First-principles data

Task: estimate the r2SCAN result for W_Hf in ordered Hf0.5Zr0.5O2 (#65) (remark: the spin is unsure).
Answer: N_unpaired (q = +2) 0.0, N_unpaired (q = +1) 1, N_unpaired (q = 0) 2, N_unpaired (q = -1) 3, μ_W in the PAW sphere at defect charge state q = +1 0.86 Bohr magnetons and μ_W in the PAW sphere at defect charge state q = 0 1.66 Bohr magnetons

Task: estimate the r²SCAN+rVV10 result for Ir_In in indium(III) arsenide (remark: the spin is unsure).
Answer: N_unpaired (q = +2) 0.0, N_unpaired (q = +1) 1 and μ_Ir in the PAW sphere at defect charge state q = +1 0.37 Bohr magnetons

Task: estimate the r²SCAN+rVV10 result for Re_Mo in 2H-molybdenum(IV) selenide (remark: the spin is unsure).
Answer: N_unpaired (q = +1) 0.0, N_unpaired (q = 0) 1, N_unpaired (q = -1) 0.0 and μ_Re in the PAW sphere at defect charge state q = 0 0.51 Bohr magnetons

Task: estimate the r2SCAN result for Ti on Ga's site in zinc-blende GaP (F-43m) (remark: the spin is unsure).
Answer: N_unpaired (q = +1) 0.0, N_unpaired (q = 0) 1, N_unpaired (q = -1) 2, μ_Ti in the PAW sphere at defect charge state q = 0 0.81 Bohr magnetons and μ_Ti in the PAW sphere at defect charge state q = -1 1.33 Bohr magnetons

Q: What does r²SCAN+rVV10 give for Fe_Cd in cadmium(II) telluride?
A: The N_unpaired (q = +1) is 5, the N_unpaired (q = 0) is 4, the μ_Fe in the PAW sphere at defect charge state q = +1 is 3.63 Bohr magnetons and the μ_Fe in the PAW sphere at defect charge state q = 0 is 3.41 Bohr magnetons.

Task: estimate the r2SCAN result for H_N in aluminium nitride (remark: the spin is unsure).
Answer: N_unpaired (q = +2) 0.0, N_unpaired (q = 0) 0.0, N_unpaired (q = -1) 1 and μ_H in the PAW sphere at defect charge state q = -1 0.00 Bohr magnetons

Task: estimate the r2SCAN result for Cr_i in zinc-blende boron monophosphide (#216) (remark: a lower state may be missing).
Answer: N_unpaired (q = +2) 2, N_unpaired (q = +1) 1, N_unpaired (q = 0) 0.0, μ_Cr in the PAW sphere at defect charge state q = +2 1.16 Bohr magnetons and μ_Cr in the PAW sphere at defect charge state q = +1 0.61 Bohr magnetons

Q: What does r²SCAN+rVV10 give for H_S in 2H-molybdenum(IV) sulfide (#194) (remark: the spin is unsure)?
A: The N_unpaired (q = +1) is 0.0, the N_unpaired (q = 0) is 1, the N_unpaired (q = -1) is 2, the μ_H in the PAW sphere at defect charge state q = 0 is -0.01 Bohr magnetons and the μ_H in the PAW sphere at defect charge state q = -1 is -0.02 Bohr magnetons.

Q: What does r2SCAN give for Co_i in gallium(III) nitride (remark: a lower state may be missing)?
A: The N_unpaired (q = +2) is 3, the N_unpaired (q = +1) is 2, the N_unpaired (q = 0) is 1, the μ_Co in the PAW sphere at defect charge state q = +2 is 2.36 Bohr magnetons, the μ_Co in the PAW sphere at defect charge state q = +1 is 1.75 Bohr magnetons and the μ_Co in the PAW sphere at defect charge state q = 0 is 0.94 Bohr magnetons.

Task: estimate the r2SCAN result for a K-for-Zn substitution in ZnInGaO<sub>4</sub> (R3m).
Answer: N_unpaired (q = 0) 1 and N_unpaired (q = -1) 0.0

Task: estimate the r2SCAN result for C_i in monoclinic hafnium dioxide (#14) (remark: the spin is unsure; a lower state may be missing).
Answer: N_unpaired (q = +4) 0.0, N_unpaired (q = +2) 0.0, N_unpaired (q = +1) 1, N_unpaired (q = 0) 0.0 and μ_C in the PAW sphere at defect charge state q = +1 0.37 Bohr magnetons

Task: estimate the r2SCAN result for interstitial C in hexagonal La2O3 (P-3m1) (remark: the spin is unsure; a lower state may be missing).
Answer: N_unpaired (q = +4) 0.0, N_unpaired (q = 0) 2, N_unpaired (q = -1) 1, N_unpaired (q = -2) 0.0, μ_C in the PAW sphere at defect charge state q = 0 0.62 Bohr magnetons and μ_C in the PAW sphere at defect charge state q = -1 0.31 Bohr magnetons

Q: What does r2SCAN give for N_i in tetragonal perovskite barium titanium oxide (remark: the perfect host is probably unstable at 0 K; the spin is unsure; a lower state may be missing)?
A: The N_unpaired (q = +3) is 0.0, the N_unpaired (q = +2) is 1, the N_unpaired (q = 0) is 1, the N_unpaired (q = -1) is 0.0, the μ_N in the PAW sphere at defect charge state q = +2 is 0.46 Bohr magnetons and the μ_N in the PAW sphere at defect charge state q = 0 is 0.47 Bohr magnetons.

Task: estimate the r²SCAN+rVV10 result for interstitial P in GeAsSe (Pnna) (remark: the spin is unsure; a lower state may be missing; the guest may have taken a host atom's site).
Answer: N_unpaired (q = +3) 0.0, N_unpaired (q = +2) 1 and μ_P in the PAW sphere at defect charge state q = +2 0.00 Bohr magnetons

Q: What does r2SCAN give for Ag_Al in CuAu-I Ga0.5Al0.5As (ordered alloy) (remark: the spin is unsure)?
A: The N_unpaired (q = 0) is 2, the N_unpaired (q = -1) is 1, the N_unpaired (q = -2) is 0.0, the μ_Ag in the PAW sphere at defect charge state q = 0 is 0.20 Bohr magnetons and the μ_Ag in the PAW sphere at defect charge state q = -1 is 0.11 Bohr magnetons.

Q: What does r2SCAN give for Sc_Sn in rutile stannic oxide (#136)?
A: The N_unpaired (q = 0) is 1 and the N_unpaired (q = -1) is 0.0.

Task: estimate the r2SCAN result for F_O in B-niobia (#15) (site 8f (2 × Nb, mean bond length 1.94 Å)).
Answer: N_unpaired (q = +1) 0.0 and N_unpaired (q = 0) 1

Task: estimate the r2SCAN result for As_F in tetragonal magnesium difluoride (remark: a lower state may be missing; the spin is unsure).
Answer: N_unpaired (q = +4) 0.0

Task: estimate the r2SCAN result for Zn_i in lead zirconate titanate 50/50 (#160) (remark: a lower state may be missing).
Answer: N_unpaired (q = +2) 0.0, N_unpaired (q = +1) 1 and N_unpaired (q = 0) 0.0

Q: What does r2SCAN give for Na on Ga's site in zinc-blende GaAs (F-43m)?
A: The N_unpaired (q = -1) is 1 and the N_unpaired (q = -2) is 0.0.

Q: What does r2SCAN give for As_N in ordered Ga0.125Al0.875N (#8) (ordered alloy, lattice site 2a, coordination shell Al ×3, Ga ×1 at avg. 1.91 Å) (remark: the spin is unsure)?
A: The N_unpaired (q = +6) is 0.0, the N_unpaired (q = +2) is 2, the N_unpaired (q = +1) is 1, the N_unpaired (q = 0) is 0.0 and the μ_As in the PAW sphere at defect charge state q = +2 is 0.54 Bohr magnetons.

Task: estimate the r²SCAN+rVV10 result for B_i in ordered InAs0.25P0.75 (#215) (ordered alloy) (remark: the spin is unsure; a lower state may be missing).
Answer: N_unpaired (q = +3) 0.0, N_unpaired (q = +1) 0.0, N_unpaired (q = 0) 1 and μ_B in the PAW sphere at defect charge state q = 0 0.10 Bohr magnetons

Q: What does r2SCAN give for Co_Ge in germanium?
A: The N_unpaired (q = 0) is 1, the N_unpaired (q = -1) is 2, the μ_Co in the PAW sphere at defect charge state q = 0 is 1.20 Bohr magnetons and the μ_Co in the PAW sphere at defect charge state q = -1 is 1.58 Bohr magnetons.

Task: estimate the r²SCAN+rVV10 result for Ga_W in tungstenite (tungsten disulphide) (#194) (remark: the spin is unsure).
Answer: N_unpaired (q = -2) 1 and μ_Ga in the PAW sphere at defect charge state q = -2 0.01 Bohr magnetons